1. In in place of one Si atom 2.3 Å below the Mo/Si-terminated tetragonal MoSi2(110) surface: RPBE on rescaled rev-vdW-DF2 geometries (remark: the same calculation in rev-vdW-DF2 missed its lab check on pure metals) substitution energy (In taken from gaseous InH3 minus 3/2 H2, Si returned to solid Si) 0.89 eV, segregation energy (from the like site 4.5 Å deep, negative if this site is favored) 0.12 eV
2. In in place of one Al atom 2.1 Å below the Al/Ru-terminated RuAl(110) surface: RPBE on rescaled rev-vdW-DF2 geometries (remark: the same calculation in rev-vdW-DF2 missed its lab check on pure metals) substitution energy (In taken from gaseous InH3 minus 3/2 H2, Al returned to solid Al) 0.41 eV, segregation energy (from the like site 4.2 Å deep, negative if this site is favored) -0.02 eV
3. Zn_Cu defect 1.8 Å below the Cu(100) surface: RPBE on rescaled rev-vdW-DF2 geometries (remark: the same calculation in rev-vdW-DF2 missed its lab check on pure metals) substitution energy (Zn taken from solid Zn, Cu returned to solid Cu) -0.19 eV, segregation energy (from the like site 5.4 Å deep, negative if this site is favored) 0.04 eV
4. TiN(100) with one Ti at 2.2 Å depth replaced by Sb: BEEF-vdW on rescaled rev-vdW-DF2 geometries (remark: the same calculation in rev-vdW-DF2 missed its lab check on pure metals; run without spin, though it may be magnetic) substitution energy (Sb taken from gaseous SbH3 minus 3/2 H2, Ti returned to solid Ti) 6.80 eV, segregation energy (from the like site 4.2 Å deep, negative if this site is favored) 0.27 eV
5. Ga in place of one Si atom in the top plane of the Si/Ti-terminated TiSi(210) surface, axes b < c < a: RPBE on rescaled rev-vdW-DF2 geometries (remark: the same calculation in rev-vdW-DF2 missed its lab check on pure metals) substitution energy (Ga taken from gaseous GaH3 minus 3/2 H2, Si returned to solid Si) -0.60 eV, segregation energy (from the like site 5.0 Å deep, negative if this site is favored) -0.10 eV
6. Si/Ti-terminated (131) surface of C54-structured TiSi2 containing one W-on-Si point defect at a depth of 4.6 Å, axes a < b < c: r2SCAN+rVV10 on rescaled rev-vdW-DF2 geometries (remark: the same calculation in rev-vdW-DF2 missed its lab check on pure metals) substitution energy (W taken from solid W, Si returned to solid Si) 2.10 eV
7. niobium substituting for a single silicon atom 3.5 Å beneath the nickel-terminated (100) surface of delta-Ni2Si, axes b < a < c: RPBE on rescaled rev-vdW-DF2 geometries (remark: the same calculation in rev-vdW-DF2 missed its lab check on pure metals; the clean slab may be magnetic; metastable, as a structure with a displaced host atom lies lower) substitution energy (Nb taken from solid Nb, Si returned to solid Si) 1.77 eV
8. single Sb-for-Si substitution 5.4 Å under the terminating Sc plane of ScSi(010), axes c < a < b: BEEF-vdW on rescaled rev-vdW-DF2 geometries (remark: the same calculation in rev-vdW-DF2 missed its lab check on pure metals; run without spin, though it may be magnetic) substitution energy (Sb taken from gaseous SbH3 minus 3/2 H2, Si returned to solid Si) -0.44 eV